crystal	symmetry	system	theory	remark	result
Sr<sub>2</sub>Au	I4/mcm, #140	neutral N in an interstitial position, 24-atom cell	GGA-PBEsol	-	electronic DOS in a window of about ±0.4 eV centered on the Fermi energy 0.661 states/eV per atom
TiHf<sub>2</sub>TaSe<sub>8</sub>	P2/m, #10	-	r2SCAN+D3(BJ)	-	electronic DOS in a window of about ±0.4 eV centered on the Fermi energy 0.340 states/eV per atom
NbSe<sub>2</sub>	P6<sub>3</sub>/mmc, #194	Pt replacing Nb (site 2 of 2), 1 in 16	HSE06+D3(BJ)	doubtful: the cells may differ in a second way, such as a distortion that only some of them made, so their differences needn't come from the stated change	electronic DOS in a window of about ±0.4 eV centered on the Fermi energy 0.366 states/eV per atom
RuNiCu	P3m1, #156	Ir replacing Ru, 1 in 9	r²SCAN	-	electronic DOS in a window of about ±0.4 eV centered on the Fermi energy 1.130 states/eV per atom
TaRuCoAl	F-43m, #216	Ni replacing Co, 1 in 8	HSE06	-	electronic DOS in a window of about ±0.4 eV centered on the Fermi energy 0.264 states/eV per atom; spin polarization ratio near the Fermi energy 99.47 %; net μ<sub>spin</sub> per cell 9 μB; maximum atom-resolved spin moment 1.576 μB
Mg2Rh2Al	P4/mbm	Pb substituting for Mg, 1 in 12	vdW-DF-cx	-	electronic DOS in a window of about ±0.4 eV centered on the Fermi energy 0.318 states/eV per atom
body-centered cubic Mo	-	-	r2SCAN+SOC	-	electronic DOS in a window of about ±0.4 eV centered on the Fermi energy 0.580 states/eV per atom
Hf<sub>2</sub>TaSn<sub>2</sub>Se<sub>10</sub>	C2/m, #12	neutral Sn self-interstitial, 45-atom cell	HSE06+D3(BJ)	doubtful: the cells may differ in a second way, such as a distortion that only some of them made, so their differences needn't come from the stated change	electronic DOS in a window of about ±0.4 eV centered on the Fermi energy 0.162 states/eV per atom
ThCuAsO	P4/nmm	Y substituting for Th, 1 in 8	BEEF-vdW	-	electronic DOS in a window of about ±0.4 eV centered on the Fermi energy 0.133 states/eV per atom
Pt<sub>3</sub>In<sub>2</sub>	P6<sub>3</sub>/mmc, #194	Ca replacing Pt, 1 in 24	r²SCAN	-	electronic DOS in a window of about ±0.4 eV centered on the Fermi energy 0.255 states/eV per atom
Co<sub>2</sub>Ge	P4/nmm, #129	neutral Ge antisite on the Co site (9-fold site), 24-atom cell	GGA-PBEsol	-	electronic DOS in a window of about ±0.4 eV centered on the Fermi energy 1.060 states/eV per atom; spin polarization ratio near the Fermi energy -48.20 %; net μ<sub>spin</sub> per cell 10.86 μB; maximum atom-resolved spin moment 1.058 μB
Ga2Al4N3As3	P3m1	Si substituting for Al (next to 4 As), 1 in 12	GGA-PBEsol	-	electronic DOS in a window of about ±0.4 eV centered on the Fermi energy 0.150 states/eV per atom
In5Sn3	P4/mmm	Si substituting for In (site 1 of 3), 1 in 20	GGA-PBEsol	-	electronic DOS in a window of about ±0.4 eV centered on the Fermi energy 0.478 states/eV per atom
Sc<sub>10</sub>Ge<sub>3</sub>Te<sub>3</sub>	P-62m, #189	Zr replacing Sc (next to 3 Ge, 10 Sc and 2 Te), 1 in 20	r²SCAN	-	electronic DOS in a window of about ±0.4 eV centered on the Fermi energy 0.727 states/eV per atom
Ca<sub>3</sub>Hf<sub>2</sub>ZrAs<sub>6</sub>	C2/m, #12	neutral Hf monovacancy, 36-atom cell	LAK	-	electronic DOS in a window of about ±0.4 eV centered on the Fermi energy 0.287 states/eV per atom
BaLaAl<sub>2</sub>Ge<sub>2</sub>	P-3m1, #164	Hg replacing Al, 1 in 8	HSE06	-	electronic DOS in a window of about ±0.4 eV centered on the Fermi energy 0.369 states/eV per atom
HfZr<sub>5</sub>Si<sub>3</sub>	Amm2, #38	-	TM	-	electronic DOS in a window of about ±0.4 eV centered on the Fermi energy 0.706 states/eV per atom; mixing enthalpy with respect to P-62m Hf<sub>2</sub>Si and P-62m Zr<sub>2</sub>Si -13.30 meV atom⁻¹
TaPd	P4/nmm, #129	As replacing Ta, 1 in 16	MS-PBEl	-	electronic DOS in a window of about ±0.4 eV centered on the Fermi energy 0.500 states/eV per atom
Sr<sub>2</sub>Ni<sub>4</sub>Mg<sub>3</sub>Zn<sub>3</sub>	Cmmm, #65	-	r²SCAN	-	electronic DOS in a window of about ±0.4 eV centered on the Fermi energy 0.491 states/eV per atom; Voigt–Reuss–Hill shear modulus 35.11 GPa; Young's modulus (Voigt–Reuss–Hill average) 89.79 GPa; polycrystalline Poisson's ratio ν (Hill average) 0.279; longitudinal wave velocity of the polycrystalline aggregate 4.702 km/s; transverse elastic wave velocity in the polycrystal 2.604 km/s
CuCo<sub>3</sub>Ni<sub>2</sub>S<sub>8</sub>	R3m, #160	-	GGA-PBEsol	-	electronic DOS in a window of about ±0.4 eV centered on the Fermi energy 0.490 states/eV per atom
BaMg<sub>2</sub>AuAg	I4mm, #107	K replacing Ba, 1 in 5	GGA-PBEsol	-	electronic DOS in a window of about ±0.4 eV centered on the Fermi energy 0.504 states/eV per atom
Ca<sub>2</sub>Rh<sub>3</sub>Zn	R-3m, #166	neutral Zn antisite on the Rh site, 24-atom cell	HSE06	-	electronic DOS in a window of about ±0.4 eV centered on the Fermi energy 0.397 states/eV per atom
B2 NiMn	-	-	GGA-PBEsol	-	electronic DOS in a window of about ±0.4 eV centered on the Fermi energy 0.798 states/eV per atom; spin polarization ratio near the Fermi energy -41.65 %; maximum atom-resolved spin moment 3.432 μB
hexagonal Ti<sub>3</sub>Sn	-	-	LDA	-	electronic DOS in a window of about ±0.4 eV centered on the Fermi energy 1.278 states/eV per atom
Y<sub>8</sub>SbTe<sub>4</sub>Se<sub>3</sub>	R-3m, #166	Br replacing Te (site 1 of 2), 1 in 8	HSE06	-	electronic DOS in a window of about ±0.4 eV centered on the Fermi energy 0.385 states/eV per atom
MnGaGe	P4/nmm, #129	Au replacing Ga, 1 in 8	BLYP	-	electronic DOS in a window of about ±0.4 eV centered on the Fermi energy 0.539 states/eV per atom; spin polarization ratio near the Fermi energy -22.88 %; net μ<sub>spin</sub> per cell 15.13 μB; maximum atom-resolved spin moment 1.962 μB
Mo<sub>5</sub>RuPtAl	Pmm2, #25	Ag replacing Pt, 1 in 4	GGA-PBEsol	-	electronic DOS in a window of about ±0.4 eV centered on the Fermi energy 0.618 states/eV per atom
Mg<sub>3</sub>RhPd<sub>2</sub>Ga<sub>3</sub>	P-62m, #189	Cu replacing Mg, 1 in 9	LDA	-	electronic DOS in a window of about ±0.4 eV centered on the Fermi energy 0.413 states/eV per atom
YScAg<sub>4</sub>	Cmmm, #65	-	r2SCAN+D3(BJ)-ATM	-	electronic DOS in a window of about ±0.4 eV centered on the Fermi energy 0.386 states/eV per atom
Ti7VC4	R3m	neutral Ti vacancy (site 1 of 3), 24-atom cell	optB88-vdW	-	electronic DOS in a window of about ±0.4 eV centered on the Fermi energy 0.715 states/eV per atom
Ti<sub>2</sub>WTa<sub>2</sub>C<sub>5</sub>	R3m, #160	neutral C monovacancy (next to 3 Ta and 3 W), 40-atom cell	GGA-PBEsol	-	electronic DOS in a window of about ±0.4 eV centered on the Fermi energy 0.330 states/eV per atom
Ti<sub>3</sub>NbRu<sub>4</sub>	P4/mmm, #123	neutral Ti monovacancy (site 1 of 2), 32-atom cell	r2SCAN+SOC	doubtful	electronic DOS in a window of about ±0.4 eV centered on the Fermi energy 0.348 states/eV per atom